Calculations on Cs2LiPS4 [C2/c] (temperature: 300) with Boltzmann equation in PBEsol yield an average lattice thermal conductivity at 300 K from the Boltzmann transport equation (PBEsol) of 0.51 W/mK, a PBEsol Boltzmann-transport lattice thermal conductivity κ_l along the lowest-κ direction at 300 K of 0.37 W/mK, a lattice thermal conductivity anisotropy κ_max/κ_min at 300 K (PBEsol, BTE) of 1.77, a phonon ⟨Γ/ω⟩ at 300 K (PBEsol, BTE) of 5.9 % and a coherence fraction κ_C/κ_L at 300 K (PBEsol, BTE) of 22 %. With r²SCAN+D4, at 0 K, by one route, we obtain for TaO₂(OH) [Ima2] a spontaneous polarisation of 26.6 μC/cm2. With r²SCAN+rVV10, we obtain for Li2MgSnTe4 [P2/m] a formation energy of -0.71 eV per atom. With r²SCAN+rVV10, we obtain for double perovskite Cs₂BiCuCl₆ a formation energy of -1.63 eV per atom. With derived from perturbation theory for the dielectric response (r²SCAN), we obtain for BiSeCl (bismuth selenochloride) [Pnma] a maximum principal refractive index n_max of 3.30 and an average Born effective charge of Bi of 4.89 e. With DFT (r2SCAN), we obtain for rhombohedral double perovskite Sr₂CrOsO₆ an electron effective mass m* of 1.93 m₀. With r²SCAN+rVV10, we obtain for CaInN [Cmcm] a volume of 17.6 Å^3/atom. With optB86b-vdW, we obtain for ZrICl4 [C2] a formation energy of -1.64 eV per atom. Calculations on HfZrO₄ (HZO) [Pc] with GW (G₀W₀@r²SCAN) yield a calculated VBM–CBM gap of 6.04 eV. Calculations on NaTl₃Se₄ [Cccm] with r²SCAN+rVV10 yield a calculated VBM–CBM gap of 0.97 eV. With DFT (r2SCAN), we obtain for tarbuttite (zinc hydroxyphosphate) a volumetric heat capacity at 298 K in the harmonic approximation (r2SCAN) of 2.48 MJ/(m³·K). With DFT (r2SCAN), we obtain for CaZnAsH [P4/nmm] a calculated minimum vertical gap between the valence and conduction bands of 1.33 eV.